DFT results

We ran r²SCAN on monoclinic ZrTi5N6 (space group C2/m, #12) and found that its magnetic moment per atom is 0.00 Bohr magnetons per atom.
We ran r²SCAN on the (10-1) surface plane of monoclinic GdYGaHf3N3 (space group C2/m, #12) and found that its surface formation energy is 1.83 J m⁻².
When trigonal Ni3InGa3 (space group P-3m1, #164) is calculated with r²SCAN, the volume is 14.5 Å3/atom.
We ran a fit to the RPA's screening (on r2SCAN's bands) on monoclinic PtGaSe (space group P21/c, #14) and found that its range-separation parameter μ is 1.33 Å⁻¹.